Computed values

Cd3Zn5S6Te2 [P3m1], +1.6% biaxial strain in the (0001) plane / TPSSh / calculated bandgap: 1.11 eV